First-principles data

orthorhombic magnesium vanadium oxide MgVO3 (Cmcm)
functional: DFT (r2SCAN)
ΔHf: -2.9 eV atom⁻¹

rhombohedral KCN (potassium cyanide) (R3m)
functional: DFT (PBEsol)
ΔHf: -0.2 eV atom⁻¹
observed: KCN (Fm-3m): formation enthalpy = -113 kJ/mol (298 K)